Crystal, Space group, Case, Theory, Remark, Result
In3AlGaN2Sb3, Cm, "(010) surface, 8.0 Å film", PBE, -, mean nearest-neighbour distance 2.231 Å; distance between the top and bottom atomic planes of the slab 7.470 Å; minimum nearest-neighbour distance 1.799 Å
Cd3S2Se, "P3m1, #156", "substitutional arsenic impurity at the selenium site (AsSe) (site 1 of 2), 1 in 6", PET-MAD-S 1.6 (machine-learned potential), -, substitution energy E_sub 2.00 eV
orthorhombic NiGe, Pnma, "(010) surface, 5.2 Å film", LDA, doubtful: it includes the strain energy of another functional's geometry, surface energy σ 1.74 J m-2
Pd2GeSi, Pmc21, "(010) surface, 6.3 Å film", PET-OMAD-S (machine-learned potential), -, surface energy σ 1.66 J m-2
CoCu2Al, "P4mm, #99", "substitutional manganese impurity at the copper site (MnCu) (next to 2 Al, 4 Co and 8 Cu), 1 in 16", r2SCAN, -, electronic DOS in a window of about ±0.4 eV centered on the Fermi energy 0.499 states/eV per atom; near-EF spin polarization -30.00 %; net spin magnetisation per cell 10.86 μ_B; largest single-site spin moment (m_max) 3.547 μ_B
CsCd4P3, R-3m, "(11-20) surface, 4.3 Å film", r2SCAN+D3(BJ)-ATM, -, computed Eg^dir 1.384 eV
NbTi3C2Si2, "Pmm2, #25", -, PBEsol, -, lattice constant a 2.957 Å; length of lattice vector b 5.648 Å; length of lattice vector c 6.469 Å
GeSiO4(100) surface, "P-42_1m, #113", 6.5 Å film, LDA, doubtful: it includes the strain energy of another functional's geometry, surface energy σ 1.50 J m-2
MgHg2S2Se(11-20) surface, "P3m1, #156", 8.5 Å film, PBE, -, VBM depth below vacuum 5.85 eV
zinc-blende CdS(110) surface, "F-43m, #216", 8.2 Å film, PBEsol, -, surface energy σ 0.43 J m-2
HgSnCO(11-20) surface, "R3m, #160", 14.5 Å film, r2SCANh, -, electron affinity (EA) 4.92 eV
ReSTe(001) surface, "F-43m, #216", 10.0 Å film, PBEsol, -, work function Φ 4.67 eV